MACE-MPA-0 (machine-learned potential) predicts that Pd2AuIn4 (C2/m) (+3% shear strain between [010] and [001]) has a lowest q = 0 optical phonon frequency ν_opt (minus sign if imaginary) of 50.36 cm-1. r²SCAN gives MgZn2SeTe2 (Imm2) (in the CdZn2SeTe2 lattice) a ⟨dNN⟩ of 2.564 Å and an average distance from the Mg site to its 4 nearest neighbors of 2.711 Å.